DFT results

A sheet of InSbTe3 (two layers, turned 180°, Te over a deeper Te) was studied in r2SCAN (remark: doubtful), where its EA equals 4.57 eV. Within r2SCAN, fluorite-type BaCl2 is found to have a longitudinal wave velocity of the polycrystalline aggregate of 3.768 km/s, a shear sound speed (polycrystalline) of 1.927 km/s and an elastic Debye temperature θD of 200.5 K. In4AlGaN6 in Pm (1 + 1 superlattice) was studied in PBE+D3, where its calculated band gap Eg equals 0.21 eV. Within PBEsol, HfZrSO in P3m1 (1 + 1 superlattice) is found to have a mass per unit volume of 9.212 g/cm^3, a mean NN distance of 2.414 Å, an a-axis length of 3.180 Å, a c-axis length of 6.540 Å, an average distance from Zr to its 6 nearest neighbors of 2.476 Å and an average distance from Hf to its 6 nearest neighbors of 2.444 Å.